Simulation summary

Within r²SCAN, the point defect Sc_{Cu} in Cu2Al3 (space group P-3m1, No. 164) (1-in-18 replacement) is found to have a density of states within about 0.4 eV of the Fermi energy of 0.304 states/eV per atom.
The point defect O_{i}[0] in Y6ZrO12 (space group R-3, No. 148) (supercell size: 38 atoms) was studied in HISS, where its density of states within about 0.4 eV of the Fermi energy equals 0.463 states/eV per atom.
Within GGA-PBEsol, NiIn3AuAg (space group I4/mmm, No. 139) is found to have a density of states within about 0.4 eV of the Fermi energy of 0.431 states/eV per atom.
A neutral Al-on-Co antisite in CoAl11 (space group P-3m1) (48-atom cell) was studied in r²SCAN, where its density of states within about 0.4 eV of the Fermi energy equals 0.394 states/eV per atom, its spin polarization near the Fermi level equals -2.16 % and its largest local spin magnetic moment μ_spin equals 0.643 Bohr magnetons.
Within GGA-PBEsol, the point defect P_{Se} in cobalt(II) selenide (space group R3m, No. 160) (1-in-15 replacement) is found to have a density of states within about 0.4 eV of the Fermi energy of 0.790 states/eV per atom.
Ti3Al2 (space group R-3m, No. 166) was studied in r²SCAN, where its density of states within about 0.4 eV of the Fermi energy equals 0.625 states/eV per atom, its spin polarization near the Fermi level equals -10.32 % and its largest local spin magnetic moment μ_spin equals 0.847 Bohr magnetons.
Within r2SCAN+SOC, the point defect v_{Ta}[0] (site 2 of 4) in Ta4V2C3 (space group P3m1, No. 156) (supercell size: 36 atoms) is found to have a density of states within about 0.4 eV of the Fermi energy of 0.458 states/eV per atom.
Within mBEEF, the point defect Ga_{i}[0] in Ca2Ga7Ge (space group P-4m2, No. 115) (supercell size: 30 atoms) is found to have a density of states within about 0.4 eV of the Fermi energy of 0.319 states/eV per atom.
The point defect Br_{Te} (site 2 of 2) in KZrTe2 (space group R3m, No. 160) (1-in-14 replacement) was studied in optB88-vdW (remark: doubtful: the cells may differ in a second way, such as a distortion that only some of them made, so their differences needn't come from the stated change), where its density of states within about 0.4 eV of the Fermi energy equals 0.497 states/eV per atom.
Hf4Cu4Ge2Si2BiSb3 (space group Fmm2, No. 42) was studied in r2SCAN+SOC, where its density of states within about 0.4 eV of the Fermi energy equals 0.223 states/eV per atom.
Within rev-vdW-DF2, the point defect Cd_{Si} in hexagonal pentatitanium trisilicide (1-in-12 replacement) is found to have a density of states within about 0.4 eV of the Fermi energy of 0.755 states/eV per atom.
Y3MnAl3Si2 (space group P-62m) was studied in SCAN+rVV10 (remark: not the ground state), where its density of states within about 0.4 eV of the Fermi energy equals 0.420 states/eV per atom, its spin polarization near the Fermi level equals -16.74 % and its largest local spin magnetic moment μ_spin equals 3.015 Bohr magnetons.
Within HSE12s, the point defect Ga_{Al} in Fe2ZnAl (space group P4/mmm, No. 123) (1-in-8 replacement) is found to have a density of states within about 0.4 eV of the Fermi energy of 0.262 states/eV per atom, a spin polarization near the Fermi level of -32.82 %, a net spin magnetization integrated over the cell of 45.85 Bohr magnetons and a largest local spin magnetic moment μ_spin of 3.180 Bohr magnetons.
The point defect Li_{i}[0] in SrCuTeO6 (space group P312, No. 149) (supercell size: 27 atoms) was studied in GGA-PBEsol, where its density of states within about 0.4 eV of the Fermi energy equals 0.303 states/eV per atom, its spin polarization near the Fermi level equals 48.05 %, its net spin magnetization integrated over the cell equals 4 Bohr magnetons and its largest local spin magnetic moment μ_spin equals 0.574 Bohr magnetons.
Within HSE, the point defect Pb_{In} in MgRh3In2 (space group P-3m1, No. 164) (1-in-12 replacement) is found to have a density of states within about 0.4 eV of the Fermi energy of 0.205 states/eV per atom.
Within OFR2, Y8GeAs4S3 (space group R-3m, No. 166) is found to have a density of states within about 0.4 eV of the Fermi energy of 0.237 states/eV per atom.
Within GGA-PBEsol, the point defect Pt_{Sn}[0] in TiPt6Sn (space group P4/mmm, No. 123) (supercell size: 32 atoms) is found to have a density of states within about 0.4 eV of the Fermi energy of 0.580 states/eV per atom.
Within optPBE-vdW, a neutral Ti vacancy (next to 4 Cu, 4 Ti and 4 Zn) in Ti3CuZn2 (space group P4/mmm) (24-atom cell) is found to have a density of states within about 0.4 eV of the Fermi energy of 1.195 states/eV per atom.
Li2BaMg2Si2 (space group R-3m) was studied in BLYP, where its density of states within about 0.4 eV of the Fermi energy equals 0.148 states/eV per atom.
Within SOGGA, the point defect Sb_{Ge} (site 3 of 3) in La2Pt3AgGe4 (space group C222, No. 21) (1-in-12 replacement) is found to have a density of states within about 0.4 eV of the Fermi energy of 0.439 states/eV per atom.
The point defect V_{Rh}[0] in Fe4Rh4Ni5 (space group P-1, No. 2) (supercell size: 26 atoms) was studied in BLYP, where its density of states within about 0.4 eV of the Fermi energy equals 1.107 states/eV per atom, its spin polarization near the Fermi level equals -23.57 %, its net spin magnetization integrated over the cell equals 32.22 Bohr magnetons and its largest local spin magnetic moment μ_spin equals 2.892 Bohr magnetons.
Within HSE, the point defect Zn_{Bi}[0] in La2CoZnBi (space group P4/mmm, No. 123) (supercell size: 30 atoms) is found to have a density of states within about 0.4 eV of the Fermi energy of 0.361 states/eV per atom.
La2PtAs2 (space group P63/mmc) was studied in HSE, where its density of states within about 0.4 eV of the Fermi energy equals 0.138 states/eV per atom.
Sn7Ge2Si5 (space group R3m, No. 160) was studied in r2SCAN+SOC, where its density of states within about 0.4 eV of the Fermi energy equals 0.076 states/eV per atom.